DFT results

According to r2SCAN on HSE06 geometries, a H interstitial defect in hafnium oxide (HfO2) (No. 29) (charge 0, spin 1/2, about C1 symmetry, nucleus: O with 4 Hf at 2.11 to 2.27 Å, 2.62 Å from the atom with the most spin) (remark: this charge is never the stable one; the electron may be partly the host's own; the sign means little, as η is near 1) has a ¹⁷O quadrupolar coupling constant CQ of -1.18 MHz.